First-principles data

Compound, System, Functional, Remark, log10(k/s⁻¹) from the adsorbed state at 100 °C, log10(k/s⁻¹) from the adsorbed state at 200 °C
α-cristobalite SiO2(101) with 4.9 Q3 silanols (single Si-OH) per nm², "reaction O-SiH3* + H2O2 → O-SiH2(OH)* + H2O (oxidant's insertion; following O-H* + SiH3(NiPr2) → O-SiH3* + HNiPr2; the grafted Si is bonded to one O of the surface), slab model with a 1.63 nm² lateral cell", transition-state theory on HSE06-D3(BJ)//r2SCAN+rVV10, not checked against measurements, -2.4, 0.5